DFT results

Calculations on BePd₃ (Cmcm, No. 63) (single-crystalline, (110) top surface, I ∥ [11̄0], specularity parameter p = 0 at all surfaces) with r2SCAN + a Boltzmann size-effect model (remark: not checked against measurements; its bulk resistivity comes from a calculation that missed its lab check) yield a resistivity of a 5 nm wide square wire at 295 K of 31.1 μΩ-cm, a resistivity of a 10 nm wide square wire at 295 K of 18.2 μΩ-cm and a resistivity of a 20 nm wide square wire at 295 K of 11.6 μΩ-cm.
With r2SCAN + a Boltzmann size-effect model, we obtain for α-WB (I4₁/amd, No. 141) (single-crystalline, (101) top surface, I ∥ [010], specularity parameter p = 0 at all surfaces) (remark: not checked against measurements; its bulk resistivity comes from a calculation that missed its lab check) a resistivity of a 5 nm wide square wire at 295 K of 31.6 μΩ-cm, a resistivity of a 10 nm wide square wire at 295 K of 22.3 μΩ-cm and a resistivity of a 20 nm wide square wire at 295 K of 17.6 μΩ-cm.
With RPBE + a Boltzmann size-effect model, we obtain for Ni2AuSn4 (R-3m) (averaged over orientations, single crystal with fully diffuse surfaces) (remark: not checked against measurements; its bulk resistivity comes from a calculation that missed its lab check) a resistivity of a 5 nm wide square wire at 295 K of 45.3 μΩ-cm, a resistivity of a 10 nm wide square wire at 295 K of 29.8 μΩ-cm, a resistivity of a 20 nm wide square wire at 295 K of 21.9 μΩ-cm and a resistivity of a 50 nm wide square wire at 295 K of 17.4 μΩ-cm.